{"formula": "PdRu5Ge3", "sg": "Amm2", "xc": "MACE-MPA-0 (machine-learned potential)", "ΔEf [eV atom⁻¹]": 0.0}
{"formula": "Ag₄AuPdLa₂", "sg": "P1", "case": "P1 ordering, 33% unlike pairs", "xc": "HSE06", "remark": "doubtful: it includes the strain energy of another functional's geometry", "ΔEf [eV atom⁻¹]": -0.4}
{"formula": "Cu5Zn4In", "sg": "P4/mmm", "xc": "MACE-MPA-0 (machine-learned potential)", "ΔEf [eV atom⁻¹]": 0.0}
{"formula": "KRb₂I₃Br₆", "sg": "C2/m", "xc": "PBEsol+D3(BJ)", "ΔEf [eV atom⁻¹]": -1.5}
{"formula": "Al₂V₅C₃", "sg": "R3̄m", "xc": "HSE06", "ΔEf [eV atom⁻¹]": -0.7}
{"formula": "ordered InTe₀.₅S₀.₅", "sg": "Ima2", "xc": "PET-OMat-S (machine-learned potential)", "ΔEf [eV atom⁻¹]": -0.4}
{"formula": "Cr₃HfC₂N₂", "sg": "C2/m", "xc": "PBEsol", "ΔEf [eV atom⁻¹]": -0.4}
{"formula": "SnIr₆Hf", "sg": "P4/mmm", "xc": "PET-OMat-S (machine-learned potential)", "ΔEf [eV atom⁻¹]": -0.4}